Calculated properties

ordered RuGe₀.₇₅Si₀.₂₅ (R3, no. 146), Al at the Si position, 1 in 4; MACE-MPA-0 (machine-learned potential); ΔE_sub -0.12 eV
CoAgAl intermetallic (P3m1, no. 156), Cd at the Ag position, 1 in 9; MACE-MPA-0 (machine-learned potential); ΔE_sub -0.27 eV
tantalum molybdenum nitride TaMoN (P4/nmm, no. 129), O at the N position, 1 in 8; LDA (remark: doubtful: it includes the strain energy of another functional's geometry); ΔE_sub -0.53 eV
RuPtAl₂ intermetallic (Fm3̄m, no. 225), Cu at the Pt position, 1 in 8; SevenNet-l3i5 (machine-learned potential); ΔE_sub 1.94 eV
hafnium zirconium titanium nitride Hf₂ZrTiN₄ (P2/m, no. 10), W at the Ti position, 1 in 4; PET-OMAD-S (machine-learned potential); ΔE_sub 3.68 eV
ordered SnS₁.₅Se₀.₅ (P3m1, no. 156), Cl at the S position (site 3 of 3), 1 in 12; PBE+D3 (remark: doubtful: it includes the strain energy of another functional's geometry); ΔE_sub -0.57 eV
Ge2InSbTe5 (P3m1), Bi substituting for Te (site 3 of 5), 1 in 20; LDA (remark: doubtful: it includes the strain energy of another functional's geometry); ΔE_sub 0.58 eV
cubic trivanadium silicide, Fe at the vanadium position, 1 in 24; r²SCAN; ΔE_sub 0.12 eV